ScBrO$_2$ (R$\bar{3}$m, No. 166); r2SCAN; average volume per atom 14.8 Å^3/atom
GaNbCl7 (Immm); r²SCAN+D4; average volume per atom 28.3 Å^3/atom
La4O4BrCl3 (P4mm); r2SCAN; average volume per atom 20.2 Å^3/atom
MgThS$_3$ (Cmcm, No. 63); PBEsol; density 5.64 g/cm^3